Simulation summary

Task: estimate the r2SCAN with semicore states result for an O atom (bonded to 1 In, 2 Ga and 1 Zn at 1.87 to 2.31 Å) in amorphous InGaZnO_x (In/Ga/Zn molar ratio 2/3/1) (melt-quench model no. 5, without defects) (remark: such values missed their lab check; a learned potential made the glass).
Answer: nuclear quadrupole coupling constant C_Q of ¹⁷O 2.93 MHz

Task: estimate the LAK on r2SCAN geometries result for an O atom (bonded to 4 Zn; 3.26 Å from the defect) at an O vacancy with one H 2.9 Å away (charge -1; as H on metal; the missing O was bonded to 4 Zn; the metals nearest to the vacant site are Zn at 1.1 Å, Zn at 1.6 Å, Zn at 2.2 Å, Zn at 3.2 Å and Zn at 3.3 Å) in amorphous InGaZnO_x (In/Ga/Zn molar ratio 1/1/4) (remark: such values missed their lab check; a learned potential made the glass; metals trap two of the electrons, and in HSE06 such forms are almost never as stable as charge +1; includes a lasting rearrangement of the glass).
Answer: nuclear quadrupole coupling constant C_Q of ¹⁷O -2.08 MHz

Q: What does LAK on r2SCAN geometries give for an O atom (bonded to 1 In and 2 Ga at 1.83 to 2.31 Å) in amorphous In-Ga oxide (In:Ga = 1:1) (defect-free, quenched sample 8) (remark: such values missed their lab check; a learned potential made the glass)?
A: The nuclear quadrupole coupling constant C_Q of ¹⁷O is 3.80 MHz.

Task: estimate the LAK on r2SCAN geometries result for an O atom (bonded to 3 In and 1 Ga; 2.74 Å from the defect) at an O vacancy holding two H (charge +2; as one H on metal and a hydroxyl; the missing O was bonded to 2 Ga and 1 Zn; nearest metals Ga at 1.8 Å, Zn at 1.9 Å, Ga at 2.8 Å, Ga at 3.2 Å and In at 3.5 Å) in amorphous InGaZnO_x (In/Ga/Zn molar ratio 10/1/1) (remark: such values missed their lab check; a learned potential made the glass).
Answer: nuclear quadrupole coupling constant C_Q of ¹⁷O -2.54 MHz

Q: What does LAK on r2SCAN geometries give for an O atom (neighbours In at 2.08 Å (which has 5 O), In at 2.16 Å (5 O), In at 2.34 Å (6 O); 2.19 Å from the defect) at an O vacancy holding two H (charge 0; as two H on metals; the missing O was bonded to 2 In, 1 Ga and 1 Zn; nearest metals Zn at 1.7 Å, Ga at 2.0 Å, In at 2.8 Å, In at 2.8 Å and In at 3.2 Å) in amorphous InGaZnO_x (In/Ga/Zn molar ratio 3/2/1) (remark: such values missed their lab check; a learned potential made the glass; includes a lasting rearrangement of the glass)?
A: The nuclear quadrupole coupling constant C_Q of ¹⁷O is 4.27 MHz and the EFG asymmetry parameter η is 0.89.

Task: estimate the LAK on r2SCAN geometries result for an O atom (bonded to 3 In and 1 Zn; 3.62 Å from the defect) at an O vacancy with one H 3.1 Å away (charge -1; as H on metal; the missing O was bonded to 3 In; the metals nearest to the vacant site are In at 1.5 Å, In at 2.1 Å, In at 2.4 Å, Zn at 2.4 Å and In at 3.6 Å) in a-InZnO (In:Zn = 2:1) (remark: such values missed their lab check; a learned potential made the glass; it may ionize in a larger cell; metals trap two of the electrons, and in HSE06 such forms are almost never as stable as charge +1; includes a lasting rearrangement of the glass).
Answer: nuclear quadrupole coupling constant C_Q of ¹⁷O 2.72 MHz

Task: estimate the HSE06 on r2SCAN geometries result for an O atom (bonded to 1 Ga and 3 Zn; 2.78 Å from the defect) at an O vacancy (charge +2; the missing O was bonded to 2 Ga and 2 Zn; nearest metals Ga at 1.9 Å, Zn at 2.2 Å, Zn at 2.3 Å, Ga at 3.3 Å and Zn at 3.6 Å) in a-GaZnO (Ga:Zn = 1:1) (remark: such values missed their lab check; a learned potential made the glass; includes a lasting rearrangement of the glass).
Answer: nuclear quadrupole coupling constant C_Q of ¹⁷O -4.72 MHz

Task: estimate the HSE06 on r2SCAN geometries result for an O atom (bonded to 3 In; 2.39 Å from the defect) at an O vacancy holding one H (charge +1; as H on metal; the missing O was bonded to 3 In and 1 Ga; nearest metals Ga at 2.0 Å, In at 2.1 Å, In at 2.2 Å, In at 2.4 Å and In at 3.6 Å) in a-InGaO (In:Ga = 3:1) (remark: such values missed their lab check; a learned potential made the glass).
Answer: nuclear quadrupole coupling constant C_Q of ¹⁷O 4.51 MHz

Task: estimate the HSE06 on r2SCAN geometries result for an O atom (bonded to 1 In, 1 Ga and 1 Zn; 3.74 Å from the defect) at an O vacancy holding one H (charge +1; as H on metal; the missing O was bonded to 3 Ga; nearest metals Ga at 1.7 Å, Ga at 1.9 Å, Ga at 2.4 Å, Ga at 3.6 Å and Ga at 3.8 Å) in amorphous In-Ga-Zn oxide (In:Ga:Zn = 1:4:1) (remark: such values missed their lab check; a learned potential made the glass).
Answer: nuclear quadrupole coupling constant C_Q of ¹⁷O -4.35 MHz

Task: estimate the r²SCAN result for an O atom (bonded to 2 Ga and 2 Zn; 2.78 Å from the defect) at interstitial H (charge -1; as H on metal; nearest metals Ga at 1.5 Å, Ga at 2.5 Å, Ga at 2.8 Å, Ga at 3.0 Å and Ga at 3.1 Å) in amorphous Ga-Zn oxide (Ga:Zn = 2:1) (remark: such values missed their lab check; a learned potential made the glass; usually not the lowest form at this charge).
Answer: nuclear quadrupole coupling constant C_Q of ¹⁷O -4.25 MHz and EFG asymmetry parameter η 0.58

Task: estimate the HSE06 on r2SCAN geometries result for an O atom (bonded to 3 Ga; 3.05 Å from the defect) at an O vacancy with one H 4.3 Å away (charge +1; as H on metal; the missing O was bonded to 1 In and 2 Ga; the metals nearest to the vacant site are Ga at 1.9 Å, In at 2.0 Å, Ga at 2.3 Å, In at 2.9 Å and Ga at 3.5 Å) in a-InGaO (In:Ga = 1:2) (remark: such values missed their lab check; a learned potential made the glass).
Answer: nuclear quadrupole coupling constant C_Q of ¹⁷O 6.60 MHz

Q: What does LAK on r2SCAN geometries give for an O atom (bonded to 1 In, 1 Ga and 2 Zn at 1.89 to 2.20 Å) in amorphous InGaZnO_x (In/Ga/Zn molar ratio 5/1/6) (melt-quench model no. 7, without defects) (remark: such values missed their lab check; a learned potential made the glass)?
A: The nuclear quadrupole coupling constant C_Q of ¹⁷O is -1.86 MHz.

Task: estimate the LAK on r2SCAN geometries result for an O atom (bonded to 2 Ga and 1 Zn at 1.84 to 2.11 Å) in a-GaZnO (Ga:Zn = 5:1) (melt-quench model no. 7, without defects) (remark: such values missed their lab check; a learned potential made the glass).
Answer: nuclear quadrupole coupling constant C_Q of ¹⁷O 4.70 MHz

Task: estimate the r²SCAN result for an O atom (bonded to 3 Ga; 2.75 Å from the defect) (the higher in coupling of 2 such) at an O vacancy with one H 3.2 Å away (charge -1; as H on metal; the missing O was bonded to 3 Ga; the metals nearest to the vacant site are Ga at 1.6 Å, In at 1.8 Å, Ga at 2.1 Å, Ga at 3.1 Å and Ga at 3.4 Å) in amorphous In-Ga oxide (In:Ga = 1:5) (remark: such values missed their lab check; a learned potential made the glass; metals trap two of the electrons, and in HSE06 such forms are almost never as stable as charge +1).
Answer: nuclear quadrupole coupling constant C_Q of ¹⁷O 6.09 MHz and EFG asymmetry parameter η 0.51

Task: estimate the r2SCAN with semicore states result for an O atom (bonded to 3 In at 2.11 to 2.18 Å) in a-InGaO (In:Ga = 2:1) (melt-quench model no. 7, without defects) (remark: such values missed their lab check; a learned potential made the glass).
Answer: nuclear quadrupole coupling constant C_Q of ¹⁷O 5.98 MHz

Q: What does r²SCAN give for an O atom (bonded to 1 In, 1 Ga and 1 Zn; 2.61 Å from the defect) at interstitial H (charge -1; as H on metal; nearest metals In at 1.8 Å, Zn at 1.9 Å, Ga at 2.7 Å, Zn at 2.8 Å and In at 3.6 Å) in amorphous InGaZnO_x (In/Ga/Zn molar ratio 2/1/2) (remark: such values missed their lab check; a learned potential made the glass; usually not the lowest form at this charge; includes a lasting rearrangement of the glass)?
A: The nuclear quadrupole coupling constant C_Q of ¹⁷O is 6.10 MHz and the EFG asymmetry parameter η is 0.32.

Task: estimate the HSE06 on r2SCAN geometries result for an O atom (bonded to 4 In; 3.92 Å from the defect) at an O vacancy holding two H (charge +2; as one H on metal and a hydroxyl; the missing O was bonded to 2 In and 1 Ga; nearest metals Ga at 1.7 Å, In at 2.3 Å, In at 2.9 Å, In at 3.3 Å and Zn at 3.4 Å) in amorphous InGaZnO_x (In/Ga/Zn molar ratio 3/1/1) (remark: such values missed their lab check; a learned potential made the glass; includes a lasting rearrangement of the glass).
Answer: nuclear quadrupole coupling constant C_Q of ¹⁷O -1.99 MHz

Task: estimate the r²SCAN result for an O atom (bonded to 1 Ga and 3 Zn; 3.78 Å from the defect) at an O vacancy holding two H (charge +2; as one H on metal and a hydroxyl; the missing O was bonded to 1 Ga and 3 Zn; nearest metals Ga at 1.7 Å, Zn at 2.1 Å, Zn at 2.3 Å, Zn at 2.9 Å and Ga at 3.4 Å) in a-GaZnO (Ga:Zn = 1:2) (remark: such values missed their lab check; a learned potential made the glass).
Answer: nuclear quadrupole coupling constant C_Q of ¹⁷O 2.65 MHz and EFG asymmetry parameter η 0.67

Q: What does r2SCAN with semicore states give for an O atom (bonded to 1 Ga and 2 Zn at 1.82 to 1.97 Å) in amorphous InGaZnO_x (In/Ga/Zn molar ratio 1/3/6) (melt-quench model no. 8, without defects) (remark: such values missed their lab check; a learned potential made the glass)?
A: The nuclear quadrupole coupling constant C_Q of ¹⁷O is 5.15 MHz.

Q: What does HSE06 on r2SCAN geometries give for an O atom (bonded to 1 In, 1 Ga and 3 Zn; 3.64 Å from the defect) at interstitial H (charge -1; as a hydroxyl; nearest metals Zn at 2.3 Å, Zn at 2.4 Å, Zn at 2.6 Å, Ga at 2.8 Å and Ga at 3.5 Å) in amorphous In-Ga-Zn oxide (In:Ga:Zn = 1:2:1) (remark: such values missed their lab check; a learned potential made the glass; metals trap two of the electrons, and in HSE06 such forms are almost never as stable as charge +1; includes a lasting rearrangement of the glass)?
A: The nuclear quadrupole coupling constant C_Q of ¹⁷O is -1.35 MHz.

Task: estimate the HSE06 on r2SCAN geometries result for an O atom (bonded to 1 Ga and 2 Zn; 2.64 Å from the defect) at an O vacancy holding two H (charge 0; as two H on metals; the missing O was bonded to 1 Ga and 3 Zn; nearest metals Zn at 1.6 Å, Ga at 2.0 Å, Zn at 2.2 Å, Zn at 2.3 Å and Ga at 3.3 Å) in a-GaZnO (Ga:Zn = 1:5) (remark: such values missed their lab check; a learned potential made the glass).
Answer: nuclear quadrupole coupling constant C_Q of ¹⁷O 5.93 MHz

Task: estimate the r²SCAN result for an O atom (bonded to 2 In and 2 Zn; 3.31 Å from the defect) at an O vacancy (charge +2; the missing O was bonded to 4 In; nearest metals In at 2.6 Å, In at 2.7 Å, In at 2.7 Å, In at 2.8 Å and Zn at 3.4 Å) in amorphous In-Zn oxide (In:Zn = 1:1) (remark: such values missed their lab check; a learned potential made the glass; includes a lasting rearrangement of the glass).
Answer: nuclear quadrupole coupling constant C_Q of ¹⁷O 0.96 MHz and EFG asymmetry parameter η 0.66

Task: estimate the LAK on r2SCAN geometries result for an O atom (bonded to 2 In and 2 Zn; 3.47 Å from the defect) at an O vacancy (charge 0; the missing O was bonded to 2 In and 2 Zn; nearest metals Zn at 1.8 Å, In at 1.9 Å, Zn at 2.1 Å, In at 2.4 Å and Ga at 3.4 Å) in amorphous InGaZnO_x (In/Ga/Zn molar ratio 4/2/3) (remark: such values missed their lab check; a learned potential made the glass).
Answer: nuclear quadrupole coupling constant C_Q of ¹⁷O 2.45 MHz

Task: estimate the LAK on r2SCAN geometries result for an O atom (neighbours Zn at 1.88 Å (which has 4 O), Zn at 1.93 Å (4 O), Zn at 2.11 Å (4 O), In at 2.13 Å (3 O); 2.5 Å from the defect) at an O vacancy (charge 0; the missing O was bonded to 2 In and 2 Zn; nearest metals In at 1.9 Å, In at 1.9 Å, Zn at 2.2 Å, Zn at 2.3 Å and Ga at 3.4 Å) in a-InGaZnO$_4$ (cooling rate 3 K/ps) (remark: such values missed their lab check; a learned potential made the glass; the sign means little, as η is near 1).
Answer: nuclear quadrupole coupling constant C_Q of ¹⁷O 3.37 MHz and EFG asymmetry parameter η 0.89

Task: estimate the r2SCAN with semicore states result for an O atom (bonded to 3 In at 2.05 to 2.10 Å) in non-crystalline In$_2$O$_3$ (melt-quench model no. 5, without defects) (remark: such values missed their lab check; a learned potential made the glass; the sign means little, as η is near 1).
Answer: nuclear quadrupole coupling constant C_Q of ¹⁷O 3.31 MHz

Task: estimate the r²SCAN result for an O atom (bonded to 2 In and 3 Zn; 3.85 Å from the defect) at an O vacancy holding one H (charge +1; as H on metal; the missing O was bonded to 2 In and 2 Zn; nearest metals Zn at 1.9 Å, In at 2.2 Å, In at 2.4 Å, Zn at 2.7 Å and Zn at 3.6 Å) in a-InZnO (In:Zn = 1:5) (remark: such values missed their lab check; a learned potential made the glass).
Answer: nuclear quadrupole coupling constant C_Q of ¹⁷O -1.05 MHz and EFG asymmetry parameter η 0.85

Q: What does r2SCAN with semicore states give for an O atom (bonded to 3 Zn at 1.88 to 1.96 Å) in a-InZnO (In:Zn = 1:3) (melt-quench model no. 5, without defects) (remark: such values missed their lab check; a learned potential made the glass)?
A: The nuclear quadrupole coupling constant C_Q of ¹⁷O is 3.35 MHz.

Task: estimate the LAK on r2SCAN geometries result for an O atom (neighbours Zn at 1.94 Å (which has 4 O), Zn at 1.98 Å (4 O), In at 2.21 Å (6 O), In at 2.26 Å (5 O); 2.57 Å from the defect) at interstitial H (charge -1; as H on metal; nearest metals Zn at 1.7 Å, In at 2.0 Å, Zn at 2.5 Å, Zn at 3.2 Å and In at 3.3 Å) in a-InZnO (In:Zn = 5:1) (remark: such values missed their lab check; a learned potential made the glass; usually not the lowest form at this charge).
Answer: nuclear quadrupole coupling constant C_Q of ¹⁷O -1.95 MHz and EFG asymmetry parameter η 0.19

Q: What does LAK on r2SCAN geometries give for an O atom (bonded to 3 In and 1 Ga; to 1 In and 2 Ga without the defect; 2.55 Å from the defect) at interstitial H (charge -1; as H on metal; nearest metals Zn at 1.7 Å, Zn at 1.9 Å, In at 2.3 Å, Ga at 2.4 Å and Zn at 3.1 Å) in amorphous InGaZnO_x (In/Ga/Zn molar ratio 5/1/3) (remark: such values missed their lab check; a learned potential made the glass; usually not the lowest form at this charge)?
A: The nuclear quadrupole coupling constant C_Q of ¹⁷O is 3.07 MHz.

Q: What does HSE06 on r2SCAN geometries give for an O atom (bonded to 3 Ga; 2.72 Å from the defect) at an O vacancy holding two H (charge +2; as one H on metal and a hydroxyl; the missing O was bonded to 1 Ga and 3 Zn; nearest metals Zn at 1.8 Å, Zn at 1.9 Å, Ga at 2.2 Å, Zn at 2.9 Å and Ga at 3.3 Å) in amorphous InGaZnO_x (In/Ga/Zn molar ratio 1/3/2) (remark: such values missed their lab check; a learned potential made the glass)?
A: The nuclear quadrupole coupling constant C_Q of ¹⁷O is 4.59 MHz.

Task: estimate the r2SCAN with semicore states result for an O atom (bonded to 3 Ga at 1.83 to 2.08 Å) in non-crystalline Ga$_2$O$_3$ (melt-quench model no. 8, without defects) (remark: such values missed their lab check; a learned potential made the glass; the sign means little, as η is near 1).
Answer: nuclear quadrupole coupling constant C_Q of ¹⁷O -5.27 MHz